DFT results

Li4Cl3Br (Pm-3m, no. 221), lithium-site silver (Ag_Li) (next to 6 Cl), 1 out of 16 by DFT-PBEsol => theoretical widest band gap in the vicinity of the Fermi level 4.094 eV, theoretical occupied-unoccupied gap 4.094 eV
AlB6N7 (C2, no. 5), boron-site indium (In_B) (site 3 of 3), 1 out of 24 by GFN1-xTB (tight binding) (remark: doubtful: the cell isn't fully relaxed) => theoretical widest band gap in the vicinity of the Fermi level 3.733 eV, theoretical occupied-unoccupied gap 3.733 eV
Pt3BSi8P6 (P1, no. 1), two widely spaced dopants by hybrid DFT (HSE06) (remark: doubtful) => theoretical widest band gap in the vicinity of the Fermi level 0.840 eV
Mg3V2O8 (Cmce, no. 64), magnesium-site calcium (Ca_Mg) (site 2 of 2), 1 out of 6 by DD-RSH-CAM => theoretical widest band gap in the vicinity of the Fermi level 6.949 eV, theoretical occupied-unoccupied gap 6.949 eV; vs lab value: undoped Mg3V2O8 (Cmce): optical gap 3.85 eV (fundamental absorption boundary, optical absorption)